Calculated properties

With DFT (r2SCAN), we obtain for Ag3Au4Ge (I4/mmm) an intraband plasma frequency of 6.05 eV, a root mean square (RMS) electron velocity on the Fermi surface of 9.46 ×10⁵ m/s, a ρ·λ of 13.5 ×10⁻¹⁶ Ω m², a smallest principal plasma frequency of 5.21 eV, a largest principal value of ω_p of 6.43 eV and a figure of merit ρλ along the optimal transport axis of 12.1 ×10⁻¹⁶ Ω m². Calculations on tetragonal Ti₂VNi₂Al₅ (P4/mbm, no. 127) with DFT (r2SCAN) yield an E_f of -0.46 eV/atom. Calculations on rhombohedral K₄UNp₃S₈ (R-3m, no. 166) with r2SCAN+rVV10 yield a distance between the nearest neptunium and sulfur atoms of 2.83 Å, a distance between the nearest uranium and sulfur atoms of 2.83 Å and a distance between the nearest potassium and sulfur atoms of 3.19 Å. Calculations on YPdIn (P-62m) with DFT (r2SCAN) yield an ε_2^inter(3 eV) of 11 and an ε_2^inter(5 eV) of 6.8. Calculations on cubic double perovskite Ba₂CaOsO₆ with DFT (r2SCAN) yield a position of the highest-frequency peak in the oxygen NQR spectrum of 0.668 MHz. With DFT (r2SCAN), we obtain for monoclinic BaLa₂IrO₆(O₂) (P2/m, no. 10) a calculated bandgap energy of 0.93 eV. With r2SCAN+rVV10, we obtain for LaInBi3 (P21/m) a DOS at E_F of 0.32 per eV per atom. With DFT (r2SCAN), we obtain for tetragonal Ta₂Co₅AlB₂ (P4/mbm, no. 127) a spin contribution to the total magnetic moment with SOC of 3.98 μB per formula unit. With DFT (r2SCAN), we obtain for Gd-155 Mossbauer data on monoclinic GdMgB₅O₁₀ (P2₁/c, no. 14) a Gd isomer shift relative to the SmPd₃ source of 0.62 mm/s, an eQV_zz(Gd) of -9.46 mm/s, an EFG tensor eigenvalue V_zz for Gd of -21.5 ×10²¹ V/m² and a η of the EFG at Gd of 0.43. Calculations on orthorhombic SrNb₂S₄ (Pbcm, no. 57) with DFT (r2SCAN) yield a dE_g/dP of 13.7 meV/GPa, a calculated derivative of the band gap with respect to ln V of -1.13 eV and a B of 83.0 GPa. With DFT (r2SCAN), we obtain for Ba2Pb2YCu3O8 (P2221) a distance between the nearest copper and oxygen atoms of 1.84 Å, a distance between the nearest lead and oxygen atoms of 2.18 Å, a distance between the nearest yttrium and oxygen atoms of 2.40 Å and a distance between the nearest barium and oxygen atoms of 2.77 Å. With DFT (r2SCAN), we obtain for tetragonal Ni₁₅ZnSn₄ (P4/mmm, no. 123) an E_f of -0.12 eV/atom.